Computed values

α-cristobalite SiO₂(101) with a single-silanol surface concentration of 4.9 × 10¹⁴ cm⁻², reaction O-WF5* + MeOH → O-WF4(OMe)* + HF (co-reactant's ligand exchange; following O-H* + WF6 → O-WF5* + HF; the grafted W is bonded to one O of the surface), calculated in a cell of 1.63 square nanometers; transition-state theory on rev-vdW-DF2//r2SCAN+rVV10 (remark: r2SCAN+rVV10 missed its lab check on barriers); log10(kf/s⁻¹) at 300 °C starting from the adsorbed pre-reaction complex 2.9; log10(kf/s⁻¹) at 400 °C starting from the adsorbed pre-reaction complex 3.9
slab of Ge(111) whose top-layer atoms are each capped with one H, etch step (*Ge)SiCl3 + HF(g) + H2O(g) → *GeH + H2O(g) + SiCl3F(g) (HF breaking the last Si-Ge back bond, with H2O as the proton's relay), computational cell spanning 1.25 nm² in the surface plane; transition-state theory on HSE06-D3(BJ)//r2SCAN+rVV10 with a ωB97M-V cluster correction (remark: r2SCAN+rVV10 missed its lab check on barriers); log₁₀[k(25 °C)/s⁻¹] for reaction from the adsorbed complex -19.5; log₁₀[k(250 °C)/s⁻¹] for reaction from the adsorbed complex -6.9; log₁₀[k(600 °C)/s⁻¹] for reaction from the adsorbed complex -0.2
β-Si₃N₄(0001) terminated with 6.0 NH₂ and 6.0 NH groups per nm², reaction N-H* + HfI4 → N-HfI3* + HI (first ligand exchange), cell cross-section 1.50 nm² parallel to the surface; transition-state theory on rev-vdW-DF2//r2SCAN+rVV10 (remark: r2SCAN+rVV10 missed its lab check on barriers; a lower path may exist; the products lie above the transition state); lg(k/s⁻¹), adsorbed state → TS, at 100 °C 6.3; lg(k/s⁻¹), adsorbed state → TS, at 200 °C 7.6; lg(k/s⁻¹), adsorbed state → TS, at 300 °C 8.4